Within PBE+D3(BJ), a sheet of trigonal CdGeI6 (P312, trigonal) (layer count 2) is found to have a mean nearest-neighbour distance of 2.807 angstrom, a geometric thickness (center to center of the outermost atoms) of 10.18 angstrom and an average layer-to-layer distance of 6.854 angstrom.
B2 CoFe (Pm-3m, cubic) was studied in DFT-PBE, where its a equals 2.845 angstrom, its mass per unit volume equals 8.278 g/cc, its mean nearest-neighbour distance equals 2.464 angstrom and its shortest interatomic distance equals 2.464 angstrom. In experiments on CoFe (Pm-3m), a = 2.857 Å (CsCl type) and the density is 8.23 g/cm³ (wairauite, calculated from X-ray cell).
Arsenic incorporated on the sulfur sublattice in β-Zr2N2S (on 1 of 6 sublattice sites) was studied in DFT-PBE (remark: doubtful: it includes the strain energy of another functional's geometry), where its ΔE_sub equals 2.65 eV.
rhombohedral Co6NiPtSi8 (R3, rhombohedral) was studied in DFT-PBE, where its electronic DOS in a window of about ±0.4 eV centered on the Fermi energy equals 0.362 states/eV per atom and its enthalpy of mixing ΔH_mix from the R3 end members Co3PtSi4 and Co3NiSi4 equals 1.251 meV/atom.
Within PBEsol+D3, a neutral aluminum-on-gallium antisite in monoclinic Na2GaAlO4 (Pc, monoclinic) (relative to the pure elements, supercell of 32 atoms) (remark: doubtful: it includes the strain energy of another functional's geometry) is found to have a defect formation enthalpy ΔH_f of -2.74 eV.
Within DFT-PBE, the (100) face of tetragonal LuNi2B2C (I4/mmm, tetragonal) (thickness t = 6.9 Å) is found to have a mean nearest-neighbour distance of 1.825 angstrom, a slab thickness between the outermost nuclei of 5.401 angstrom and a shortest interatomic distance of 1.456 angstrom.
Within DFT-PBE, orthorhombic GeSi5 (Imm2, orthorhombic) is found to have a cell volume per atom of 21.0 Å^3/atom.
Within PET-OMat-S (machine-learned potential), the (110) face of tetragonal NbAs (I4_1md, tetragonal) (thickness t = 6.1 Å) is found to have a surface energy γ of 1.77 J m⁻².
The (0001) face of hexagonal Sn (P6_3/mmc, hexagonal) (H-passivated thin film, t = 7.7 Å) was studied in DFT (LDA), where its electron affinity χ equals 4.31 eV.
The (11-20) face of hexagonal MnBi (P6_3/mmc, hexagonal) (thickness t = 4.2 Å) was studied in WC, where its net magnetization equals 1.69 μ_B/atom.
Within DFT (LDA), monoclinic Pt2TeSe3 (P2/m, monoclinic) is found to have an electronic DOS in a window of about ±0.4 eV centered on the Fermi energy of 0.302 states/eV per atom.
A neutral Sb interstitial in InGaAlSb3 (Cm) (36-atom cell, from the pure elements) was studied in DFT-PBEsol, where its defect formation enthalpy ΔH_f equals 2.55 eV.